Formula; System; Functional; Mean length of its Si-Si bonds to the surface (before the kick) [Å]; Mean Si-F bond length within the group (before the kick) [Å]; Total Bader charge of the group (before the kick) [e]
F/Si(100) at a coverage of 8.5 nm⁻² (substrate initially bare with p(2×2) buckled dimers); recoil ejection of SiF2 from the surface, SiF2 recoiling as a unit along the outward normal, bound to the surface by 2 Si–Si bonds, its Si initially 1.49 Å below the uppermost atom, 1.18 nm² supercell at 0 K; r2SCAN; 2.34; 1.60; -0.15